Computed values

According to HSE06+D3, HgAlSBr [#156] (same cell size and shape as HgAlSCl) (remark: without LO-TO splitting) has a maximum zone-center phonon frequency (no LO-TO splitting) of 523 cm^-1.
At the PBEsol+DMFT level, potassium barium vanadium oxide (KBaV$_2$O$_6$) [#225] shows a calculated bandgap of 0.00 eV.
At the r²SCAN level, beta-TaNO (+0.8% equibiaxial strain in (010)) shows an E$_{strain}$ of 2.271 meV/atom and an average of the two in-plane principal stresses (tension taken as positive) of 4.184 GPa.
According to HSE, intermetallic TiTa$_2$Ru$_5$Al$_2$ [#123] has a V/N of 14.4 Å3/atom.
According to TM, CdBe3S3Se [Pmm2] has a V/N of 17.2 Å3/atom.
At the HSE06+BSE level, anticotunnite dilithium oxide (+2.4% (001) biaxial strain, out-of-plane dimension fixed) shows a binding energy E$_{bind}$ of the lowest momentum-direct exciton of 0.910 eV, an E$_{opt}$ (first bright exciton) of 6.194 eV and a refractive index at 589 nm including excitonic effects of 1.819. In the lab, unstrained Li2O (Fm-3m) shows a refractive index of 1.644 (at 589.3 nm, 293 K).
At the HSE level, MoIr5 [Cmmm] shows a calculated bandgap of 0.00 eV.
According to RPA@r2SCAN, silver metaborate (AgBO$_2$) [#12] has a formation enthalpy of -1.62 eV/atom.